DFT results

crystal, space group, case, method, remark, copper-63 isotropic hyperfine parameter [MHz]
α-Al2O3, R-3c, "N-Cu pair (N_O–Cu_i), charge +2, spin 1, about C1 symmetry, nucleus: Cu with 5 O at 1.93 to 2.01 Å, 1 N at 1.94 Å and 2 Al at 2.26 to 2.28 Å, part of the defect and with the most spin", DD-PBE0 on HSE06 geometries, "transition-metal guests' couplings missed their lab check; much of the isotropic part may be the PAW potential's error; the orbital term is left out, and may be large", -247